Crystal, Case, Functional, Remark, Quadrupole coupling C_Q of ¹⁷O [MHz], Field-gradient asymmetry η
underdense amorphous InGaZnO4 of density 5.53 g/cm³, "O atom (neighbours Ga at 2.00 Å (which has 5 O), In at 2.11 Å (4 O), Zn at 2.14 Å (4 O), In at 2.26 Å (5 O); 2.76 Å from the defect) at an O vacancy (charge +2; the missing O was bonded to 2 In, 1 Ga and 1 Zn; nearest metals Ga at 2.0 Å, Zn at 2.0 Å, In at 2.2 Å, In at 2.7 Å and In at 2.8 Å)", LAK on r2SCAN geometries, such values missed their lab check; a learned potential made the glass, 2.37, 0.21